Compound, Symmetry, System, Method, Remark, Result
A15 iron, -, "neutral Fe vacancy (14-fold site), supercell size: 32 atoms", r2SCAN+rVV10, -, density of states within about 0.4 eV of the Fermi level 0.646 states/eV per atom; spin polarisation near the Fermi level -60.75 %; net spin moment of the cell 84.32 μB; largest spin moment on one atom 2.987 μB
orthorhombic Ti₂NbAl₉ intermetallic, Immm, "neutral Ti vacancy, supercell size: 36 atoms", HSEsol, "doubtful: the average over energy may be far from the value at the Fermi level itself, and can even change the other way", density of states within about 0.4 eV of the Fermi level 0.272 states/eV per atom
cubic V₆MnIn intermetallic, Pm-3, -, HSE06 hybrid DFT, -, density of states within about 0.4 eV of the Fermi level 0.712 states/eV per atom
AlB2, P6/mmm, "Au substituting for Al, 1 in 24", DFT (PBEsol), -, density of states within about 0.4 eV of the Fermi level 0.135 states/eV per atom